Task: estimate the DFT-r2SCAN result for Co2WGe2 [I4/mmm].
Answer: formation energy 0.39 eV/atom

Q: What does DFT-PBEsol give for MnCo4Ga3 [P4/mmm]?
A: The formation energy is -0.26 eV/atom.